## Ag1 Cu1 S1 (space group Pnma), Cl atom occupying a S lattice site, substituted fraction x = 1/8
DFT-r2SCAN results
average bond length at the dopant site (5 nearest neighbors): 2.749 Å
change in cell volume per atom: 2.524 %

## S5 Ta2 (space group Pmmn), W atom occupying a Ta lattice site, substituted fraction x = 1/8
DFT-PBEsol results
average bond length at the dopant site (5 nearest neighbors): 2.313 Å

## Ag2 S1 (space group Cmcm), As atom occupying a S lattice site, 12.5% As doping, -1% biaxial strain in the (001) plane
DFT-PBEsol results
average bond length at the dopant site (5 nearest neighbors): 2.624 Å
change in cell volume per atom: 0.567 %